* short-circuited Ir/o-Hf0.5Zr0.5O2/Ir heterostructure (polar Pca2_1 phase, all layers (111)-oriented), 6 cation planes thick, ordered alloy, fcc Ir strained to fit the film, abrupt single-domain model, polarization counted from cubic fluorite, with 1/2 F added for each outermost cation at its top interface, polarized toward the top interface: r2SCAN+rVV10 (remark: not checked against measurements) internal electric field along the film normal (positive along the polarization) 1.8 MV/cm
* SiO2/GaN structure with polar interfaces, Si atom (bonded to 2 O at 1.64 to 1.67 Å, 1 N at 1.79 Å and 1 Ga at 2.48 Å; 1.4 Å from the defect's centre; 1.1 Å into the amorphous SiO2 from the interface at the N face (000-1) of GaN) at an O vacancy (charge 0; 1.7 Å into the amorphous SiO2 from the interface at the N face (000-1) of GaN) in a stack: r2SCAN ΔSCF on HSE06 geometries (remark: atoms' shifts narrowly missed their lab check; one small model of the interface; the frozen core made Si's shifts 12% too large in test molecules) Si 2p core-level shift with respect to the mean binding energy in the interior of a-SiO2 without the defect -1.09 eV
* α-alumina in No. 167, fluorine–zinc complex (F(O)–Zn(Al)), most stable geometry for each charge state: HSE06 (remark: the supercell may bias an open shell's anisotropy; it may have changed its form; not checked against measurements) change in defect formation energy at -2% biaxial strain in the (001) plane for charge state +1, with the Fermi level at the VBM 351 meV
* β-gallium oxide, beryllium–chlorine complex (Be(Ga)–Cl(O)), charge +1, spin 1/2, on the Ga site with 4 O at a mean 1.84 Å and the O site with 3 Ga at a mean 1.91 Å, about C1 symmetry, nucleus: O with 1 Be at 1.68 Å and 2 Ga at 1.94 to 2.10 Å, with the most spin: r2SCAN on HSE06 geometries (remark: in a test radical the isotropic part was over 25% off the all-electron value) isotropic ¹⁷O HFCC -94.9 MHz, anisotropic ¹⁷O hyperfine coupling constant b (A∥ = a + 2b) -91.0 MHz
* indium gallium oxide (amorphous, 1 In per 5 Ga), O atom (bonded to 1 In and 3 Ga; 2.31 Å from the defect) at an O vacancy (charge +2; the missing O was bonded to 1 In and 2 Ga; nearest metals Ga at 2.1 Å, Ga at 2.3 Å, In at 2.4 Å, Ga at 3.1 Å and Ga at 3.2 Å): r2SCAN (remark: such values missed their lab check; a learned potential made the glass; includes a lasting rearrangement of the glass) C_Q (e²qQ/h) of ¹⁷O 4.49 MHz, electric-field-gradient (EFG) asymmetry η 0.61
* orthorhombic antimony trisulfide, tin-on-antimony substitution (Sn(Sb)), 4c site, 5 sulfur neighbours, average distance 2.70 Å, chemical potentials fixed at the pure-element values: r2SCAN+rVV10 with HSE06 band edges (remark: not checked against measurements) formation energy for E_F in the middle of the band gap -0.18 eV, stable charge state q at midgap E_F -1 e
* hexagonal Ta5N6 in No. 193, F trapped at a vacancy of Ta, lowest-energy Ta site, F coordinated by 2 Ta and 4 N: r2SCAN (remark: the real crystal is probably full of vacancies, unlike this ideal one) energy quantum of the softest of the three localised fluorine vibrations with the host held fixed 40 meV, ħω_2 of F in the frozen host (ω_1 ≤ ω_2 ≤ ω_3) 57 meV, ħω_max of the three F modes (fixed host) 76 meV
* tetragonal ordered Ga0.5Al0.5Sb in No. 115, silver-on-gallium substitution (Ag(Ga)), alloy with ordered site occupancies: r2SCAN+rVV10 Bader charge on Ag for defect charge state q = 0 -0.13 e, Bader charge on Ag for defect charge state q = -1 -0.14 e, Bader charge on Ag for defect charge state q = -2 -0.15 e
* orthorhombic hafnium oxide in No. 29, carbon–carbon complex (C(O)–C(O)), charge -2, at a 3-fold site of O and a 4-fold site of O, C1 symmetry, atom: one of the defect's two C, with 1 C, 4 Hf and 1 O as neighbours: r2SCAN single-atom spring constant k_max along the stiffest direction with all other atoms clamped 30.0 eV/Å², intermediate principal value of the onsite force-constant tensor Φ_ii (all other atoms clamped) 20.7 eV/Å², smallest eigenvalue of the on-site force-constant matrix with all other atoms held fixed 8.51 eV/Å²
* clean W(110), C atom (bonded to H, 2 C and Ru; one of 4 alike) of intact adsorbed (2,4-dimethylpentadienyl)(ethylcyclopentadienyl)ruthenium, adsorbed at an areal density of 0.88/nm²: r2SCAN ΔSCF on r2SCAN+rVV10 geometries (remark: not checked against measurements; partly dissociated, with a bond stretched by over 18%; a charge-transfer final state, so the main line may lie higher) core-level C 1s binding-energy shift (relative to C bonded to H, 2 C and Ru in gaseous Ru(EtCp)(dmpd), a mean over 4 such atoms, after adding the adsorbate-free surface's work function) -0.45 eV, final-state (screening) part of the C 1s shift (relative to C bonded to H, 2 C and Ru in gaseous Ru(EtCp)(dmpd), a mean over 4 such atoms, after adding the adsorbate-free surface's work function) -2.07 eV
* amorphous SiOₓ with x = 1.75 (modelled as Si40O70), reaction Si-Si + HBr → Si-Br + H-Si of one molecule with one Si-Si bond, lowest found in a search over such bonds: rev-vdW-DF2 on r2SCAN+rVV10 geometries (remark: barely checked against measurements; the glass is a bond-switching model; probably about 0.2 eV too low, to judge by coupled cluster on molecules) relative TS energy ΔE_TS (w.r.t. the gas-phase reactant and guest-free glass) 0.84 eV
* Si(111), with one H on each top Si atom, etch step (*Si)SiI3 + I(g) → *Si• + SiI4(g) (I• breaking the last Si-Si back bond; once the site has reacted with 2 HI), 1.15 nm² cell: RPBE//r2SCAN+rVV10 (remark: not checked against measurements; other bonds change too; without the halogen atom's spin-orbit coupling) reaction energy from the separated reactants to the separated products -2.53 eV